Formula	Case	Method	Remark	Result
Al(CH2CHCH2)(C2H5)* dissociation to Al(C2H5)* + CH2CHCH2* on Ni2Al3(10-11)-Al	-	RPBE//rev-vdW-DF2	the saddle has no imaginary mode on a rigid slab; the top lies below the separated reactants or products	ETS − EIS, with the adsorbed reactant as initial state -0.01 eV
reaction Mo(PhEt)2* → Mo(cyclo[C(CHCH3)CHCHCHCHCH])(PhEt)* + H* on Mo(110) precovered with 4.6 NH per nm²	1.75 nm² cell, PhEt: ethylbenzene	optB88-vdW//rev-vdW-DF2	the same calculation in rev-vdW-DF2 missed its lab check on clean surfaces' barriers; the barrier may be far too high, as the path may not begin at the reactant's lowest pose	ETS − EIS, with the adsorbed reactant as initial state 0.47 eV
the reaction Co(acac)2* → Co(acac)* + acac* on Si-terminated CoSi2(111) precovered with 6.1 Co per nm²	1.49 nm² cell, acac: acetylacetonate	optB88-vdW//rev-vdW-DF2	the same calculation in rev-vdW-DF2 missed its lab check on clean surfaces' barriers; the barrier may be too high, as the path starts above the reactants' lowest state	ETS − EIS, with the adsorbed reactant as initial state 0.89 eV; ETS relative to the gas-phase reactant -2.42 eV; transition-state energy relative to that on the clean surface, both referenced to the gas phase -1.08 eV
cleavage of hydrogen from surface-bound CH3CH(CH3)NCHCHNC(CH2)CH3, with CH3C(CH2)NCHCHNC(CH3)CH3 and H both staying adsorbed, on NiAl(100) terminated by aluminum	-	r2SCAN+rVV10//rev-vdW-DF2	the same calculation in rev-vdW-DF2 missed its lab check	ETS − EIS, with the adsorbed reactant as initial state 0.53 eV; ETS relative to the gas-phase reactant -4.87 eV
SiH4* decomposition to SiH3* and H* on the (10-15) face of ruthenium carrying 1.8 acetylacetonate groups per square nanometer	1.69 nm² cell, acac: acetylacetonate	optB88-vdW//rev-vdW-DF2	the same calculation in rev-vdW-DF2 missed its lab check on clean surfaces' barriers; an adsorbed state may be short-lived; it may split as it lands	ETS − EIS, with the adsorbed reactant as initial state 0.00 eV
the reaction Rh(acac)(cod)* → Rh(cyclo[CH2CH2CHCHCH2CHCHCH])(acac)* + H* on Rh(111) precovered with 23.5 B per nm²	1.57 nm² cell, acac: acetylacetonate, cod: 1,5-cyclooctadiene	optB88-vdW//rev-vdW-DF2	the same calculation in rev-vdW-DF2 missed its lab check on clean surfaces' barriers; the surface itself rearranges; an adsorbed state may be short-lived; the layer has a lower arrangement that the search missed; the search may have missed a lower arrangement of the layer	ETS − EIS, with the adsorbed reactant as initial state 1.84 eV
dissociation of Ir(acac)3* into Ir(acac)2* and acac* on Ir(111) with 23.0 preadsorbed B atoms per nm²	1.61 nm² cell, acac: acetylacetonate	r2SCAN+rVV10//rev-vdW-DF2	the same calculation in rev-vdW-DF2 missed its lab check on clean surfaces' barriers; the layer has a lower arrangement that the search missed; the search may have missed a lower arrangement of the layer; the path may rise further; only an estimate, as no saddle converged	ETS − EIS, with the adsorbed reactant as initial state 1.72 eV; ETS relative to the gas-phase reactant -0.51 eV
cleavage of chlorine from surface-bound MoCl2, with MoCl and Cl both staying adsorbed, on Mo5Si3(110) terminated by silicon	-	optB88-vdW//rev-vdW-DF2	the same calculation in rev-vdW-DF2 missed its lab check; the barrier may be too low, as DFT didn't follow the whole path	ETS − EIS, with the adsorbed reactant as initial state 1.19 eV
the reaction Cu(P(CH3)3)(acac)* → Cu(acac)* + P(CH3)3* on Al-terminated θ-CuAl2(001) precovered with 16.4 H per nm²	1.83 nm² cell, acac: acetylacetonate	optB88-vdW//rev-vdW-DF2	the same calculation in rev-vdW-DF2 missed its lab check on clean surfaces' barriers; the surface itself rearranges; a bond is so stretched that an adsorbate may be little more than its pieces; the layer rearranges into a higher form than its reference, and a lower one may exist; an adsorbed state may be short-lived; it may split as it lands; the saddle has no imaginary mode on a rigid slab; may include a further rebuilding of the surface	ETS − EIS, with the adsorbed reactant as initial state 0.81 eV
HfBr* → Hf* + Br* on HfN(100) (Hf/N termination)	-	r2SCAN+rVV10//rev-vdW-DF2	the same calculation in rev-vdW-DF2 missed its lab check	ETS − EIS, with the adsorbed reactant as initial state 0.65 eV
reaction SiCl4* → SiCl3* + Cl* on Si-terminated tetragonal MoSi2(112) precovered with 3.6 (Cp) per nm²	slab area 1.65 × 10⁻¹⁴ cm² per cell	rev-vdW-DF2	this method missed its lab check on clean surfaces' barriers; the barrier may be too high, as the path starts above the reactants' lowest state; the layer rearranges into a higher form than its reference, and a lower one may exist; the search may have missed a lower arrangement of the layer; the saddle is mainly another motion than the bond's breaking	ETS − EIS, with the adsorbed reactant as initial state 2.73 eV; ETS relative to the gas-phase reactant 2.36 eV